We ran r2SCAN on MgIrO₄ (Pnc2, no. 30) (at 600 K) and found that its κ-weighted median phonon group velocity for transport along the least conductive direction is 2.3 km s⁻¹ and its τ_median of heat carriers along the axis of smallest κ is 13 ps.

We ran r2SCAN on BiCu2O2(AsO4) (Pnma) (at 600 K) and found that its median speed of heat-carrying phonons along the highest-κ direction is 1.5 km s⁻¹ and its median lifetime of phonons carrying heat along the best-conducting direction is 1.6 ps.

We ran r2SCAN on AlCrSe₃ (Pnma, no. 62) (at 300 K) and found that its median speed of heat-carrying phonons along the highest-κ direction is 1.9 km s⁻¹ and its median lifetime of phonons carrying heat along the best-conducting direction is 30 ps.

We ran r2SCAN+rVV10 on InSe (C2/m, no. 12) (at 300 K) and found that its median speed of heat-carrying phonons along the highest-κ direction is 1.5 km s⁻¹ and its median lifetime of phonons carrying heat along the best-conducting direction is 23 ps.

When Tl2SnO3 (Pnma) (at 300 K) is calculated with r2SCAN, the κ-weighted median phonon group velocity for transport along the least conductive direction is 0.99 km s⁻¹ and the τ_median of heat carriers along the axis of smallest κ is 7.6 ps.

We ran r2SCAN+rVV10 on super-Cmcm InSb (at 300 K) and found that its median speed of heat-carrying phonons along the highest-κ direction is 1.9 km s⁻¹ and its median lifetime of phonons carrying heat along the best-conducting direction is 2.9 ps.

When NiS₆F₂ (C2/m, no. 12) (at 300 K) is calculated with r2SCAN+rVV10, the κ-weighted median phonon group velocity for transport along the least conductive direction is 1.3 km s⁻¹ and the τ_median of heat carriers along the axis of smallest κ is 6.0 ps.

We ran r2SCAN on AgMg(CO3)2 (P-1) (at 300 K) and found that its median speed of heat-carrying phonons along the highest-κ direction is 2.3 km s⁻¹ and its median lifetime of phonons carrying heat along the best-conducting direction is 6.3 ps.

We ran r2SCAN+U on NiPtIrO6 (P-31c) (at 300 K) and found that its median speed of heat-carrying phonons along the highest-κ direction is 2.0 km s⁻¹ and its median lifetime of phonons carrying heat along the best-conducting direction is 18 ps.

When BaMn2O(PO4)2 (C2) (at 300 K) is calculated with r2SCAN+U, the median speed of heat-carrying phonons along the highest-κ direction is 2.2 km s⁻¹ and the median lifetime of phonons carrying heat along the best-conducting direction is 5.1 ps.

When ScGaS₃ (Pnma, no. 62) (at 600 K) is calculated with r2SCAN, the median speed of heat-carrying phonons along the highest-κ direction is 2.2 km s⁻¹ and the median lifetime of phonons carrying heat along the best-conducting direction is 11 ps.

We ran r2SCAN+rVV10 on NbS2Br2 (P-1) (at 600 K) and found that its median speed of heat-carrying phonons along the highest-κ direction is 2.2 km s⁻¹ and its median lifetime of phonons carrying heat along the best-conducting direction is 7.1 ps.

When mackinawite (FeS) (P4/nmm, no. 129) (at 600 K) is calculated with r2SCAN+rVV10, the median speed of heat-carrying phonons along the highest-κ direction is 2.4 km s⁻¹ and the median lifetime of phonons carrying heat along the best-conducting direction is 5.3 ps.

We ran r2SCAN+rVV10 on FeVSe2 (P-4m2) (at 600 K) and found that its median speed of heat-carrying phonons along the highest-κ direction is 1.9 km s⁻¹ and its median lifetime of phonons carrying heat along the best-conducting direction is 8.0 ps.

We ran r2SCAN+rVV10 on PdS₂ (C2/m, no. 12) (at 600 K) and found that its median speed of heat-carrying phonons along the highest-κ direction is 2.5 km s⁻¹ and its median lifetime of phonons carrying heat along the best-conducting direction is 5.2 ps.

When Ca₅Ge₂P₆ (Pbam, no. 55) (at 600 K) is calculated with r2SCAN, the median speed of heat-carrying phonons along the highest-κ direction is 2.0 km s⁻¹ and the median lifetime of phonons carrying heat along the best-conducting direction is 2.4 ps.

When Y₃SbO₃ (C2/m, no. 12) (at 300 K) is calculated with r2SCAN, the median speed of heat-carrying phonons along the highest-κ direction is 2.0 km s⁻¹ and the median lifetime of phonons carrying heat along the best-conducting direction is 5.2 ps.

We ran r2SCAN+rVV10 on Pt₂CrSe₆ (C2/m, no. 12) (at 600 K) and found that its median speed of heat-carrying phonons along the highest-κ direction is 1.8 km s⁻¹ and its median lifetime of phonons carrying heat along the best-conducting direction is 8.7 ps.

We ran r2SCAN+rVV10 on NiP₂S₆ (C2, no. 5) (at 300 K) and found that its κ-weighted median phonon group velocity for transport along the least conductive direction is 1.8 km s⁻¹ and its τ_median of heat carriers along the axis of smallest κ is 39 ps.

We ran r2SCAN+rVV10 on MnPS3 (R-3) (at 300 K) and found that its median speed of heat-carrying phonons along the highest-κ direction is 2.9 km s⁻¹ and its median lifetime of phonons carrying heat along the best-conducting direction is 11 ps.

We ran r2SCAN+rVV10 on AsI3 (R-3) (at 300 K) and found that its median speed of heat-carrying phonons along the highest-κ direction is 0.90 km s⁻¹ and its median lifetime of phonons carrying heat along the best-conducting direction is 6.7 ps.

When NaSrP3O9 (P-1) (at 300 K) is calculated with r2SCAN, the κ-weighted median phonon group velocity for transport along the least conductive direction is 1.9 km s⁻¹ and the τ_median of heat carriers along the axis of smallest κ is 4.8 ps.

When BaMg₂V₂O₈ (R3̄, no. 148) (at 300 K) is calculated with r2SCAN, the κ-weighted median phonon group velocity for transport along the least conductive direction is 2.1 km s⁻¹ and the τ_median of heat carriers along the axis of smallest κ is 9.2 ps.

When K₃Cu₂O₄ (Cmcm, no. 63) (at 600 K) is calculated with r2SCAN, the κ-weighted median phonon group velocity for transport along the least conductive direction is 2.1 km s⁻¹ and the τ_median of heat carriers along the axis of smallest κ is 2.1 ps.